monoclinic silver carbonate by a calculation of effective masses (r²SCAN on HSE06's structure, without spin-orbit coupling) (remark: or more) => largest principal effective mass of holes 50 m_0
4H-SnSe2 [P63mc] by r²SCAN+rVV10 => largest principal effective mass of holes 1.61 m_0, separation ΔE between the top valence band and the next lower band at the hole band edge 0.44 eV, smallest splitting between the lowest and next conduction bands near the conduction band minimum 0.40 eV, smallest separation ΔE_min to the next band for near-edge hole states 0.00 eV, p-type Fermi surface complexity factor Nv*K* 9.3
LiAgY2S4 [R-3m] by DFT-r2SCAN => largest principal effective mass of holes 1.34 m_0, separation ΔE between the top valence band and the next lower band at the hole band edge 0.40 eV, p-type Fermi surface complexity factor Nv*K* 9.5
LaAcO2Te [Cmcm] by DFT-r2SCAN => largest principal effective mass of holes 2.65 m_0, separation ΔE between the top valence band and the next lower band at the hole band edge 0.99 eV, smallest splitting between the lowest and next conduction bands near the conduction band minimum 0.10 eV, smallest separation ΔE_min to the next band for near-edge hole states 0.00 eV, energy of the lowest opposite-spin conduction state above the conduction band minimum 0.00 eV, splitting between the spin-up and spin-down valence band maxima 0.00 eV
BaZnInP2 [R-3m] by DFT-r2SCAN => largest principal effective mass of holes 0.561 m_0, separation ΔE between the top valence band and the next lower band at the hole band edge 0.44 eV, average effective mass of the heavier carrier 0.27 m_0
LuAgMgCl6 [P312] by r²SCAN+rVV10 => largest principal effective mass of holes 2.96 m_0, density of states effective mass of holes mdh 8.86 m_0, separation ΔE between the top valence band and the next lower band at the hole band edge 0.00 eV, smallest separation ΔE_min to the next band for near-edge hole states 0.00 eV
strontium metasilicate [Pm-3m] by DFT-r2SCAN => largest principal effective mass of holes 1.58 m_0, separation ΔE between the top valence band and the next lower band at the hole band edge 0.00 eV, smallest splitting between the lowest and next conduction bands near the conduction band minimum 2.62 eV, smallest separation ΔE_min to the next band for near-edge hole states 0.00 eV
Sr3SiO [Imma] by DFT-r2SCAN => largest principal effective mass of holes 0.30 m_0, separation ΔE between the top valence band and the next lower band at the hole band edge 0.05 eV, smallest splitting between the lowest and next conduction bands near the conduction band minimum 0.00 eV, smallest separation ΔE_min to the next band for near-edge hole states 0.00 eV, average effective mass of the heavier carrier 0.22 m_0
Sr2TaO3N [Immm] by a calculation of effective masses (r²SCAN on HSE06's structure, without spin-orbit coupling) => largest principal effective mass of holes 14.56 m_0, separation ΔE between the top valence band and the next lower band at the hole band edge 0.99 eV, smallest splitting between the lowest and next conduction bands near the conduction band minimum 1.07 eV, smallest separation ΔE_min to the next band for near-edge hole states 0.91 eV, energy of the lowest opposite-spin conduction state above the conduction band minimum 0.00 eV, splitting between the spin-up and spin-down valence band maxima 0.00 eV
HfTiSeS5 [Pm] by r²SCAN+rVV10 (remark: or more) => largest principal effective mass of holes 50 m_0
PtGeSe [R3] by r²SCAN+rVV10 => largest principal effective mass of holes 0.38 m_0, separation ΔE between the top valence band and the next lower band at the hole band edge 0.66 eV, smallest splitting between the lowest and next conduction bands near the conduction band minimum 0.10 eV, smallest separation ΔE_min to the next band for near-edge hole states 0.28 eV, energy of the lowest opposite-spin conduction state above the conduction band minimum 0.00 eV, splitting between the spin-up and spin-down valence band maxima 0.00 eV
α-hafnium nitride iodide by a calculation of effective masses (r²SCAN on HSE06+D3's structure, without spin-orbit coupling) => largest principal effective mass of holes 1.56 m_0, separation ΔE between the top valence band and the next lower band at the hole band edge 0.26 eV, smallest splitting between the lowest and next conduction bands near the conduction band minimum 1.53 eV, smallest separation ΔE_min to the next band for near-edge hole states 0.20 eV
Pt2GeSiSe2 [R3] by r²SCAN+rVV10 => largest principal effective mass of holes 0.39 m_0, separation ΔE between the top valence band and the next lower band at the hole band edge 0.64 eV, smallest splitting between the lowest and next conduction bands near the conduction band minimum 0.11 eV, smallest separation ΔE_min to the next band for near-edge hole states 0.28 eV, energy of the lowest opposite-spin conduction state above the conduction band minimum 0.00 eV, splitting between the spin-up and spin-down valence band maxima 0.00 eV
cubic barium titanate by DFT-r2SCAN => largest principal effective mass of holes 1.942 m_0, separation ΔE between the top valence band and the next lower band at the hole band edge 0.00 eV, complexity factor Nv*K* for electrons 6.7
Na2PtH6 [Fm-3m] by DFT-r2SCAN => largest principal effective mass of holes 1.17 m_0, separation ΔE between the top valence band and the next lower band at the hole band edge 0.58 eV, smallest splitting between the lowest and next conduction bands near the conduction band minimum 3.68 eV, smallest separation ΔE_min to the next band for near-edge hole states 0.00 eV, p-type Fermi surface complexity factor Nv*K* 21.5
cadmium phosphorus triselenide [R-3] by DFT-r2SCAN => largest principal effective mass of holes 17.21 m_0, separation ΔE between the top valence band and the next lower band at the hole band edge 0.37 eV, smallest splitting between the lowest and next conduction bands near the conduction band minimum 0.69 eV, smallest separation ΔE_min to the next band for near-edge hole states 0.12 eV, r²SCAN mean in-plane hole mass 0.84 m_0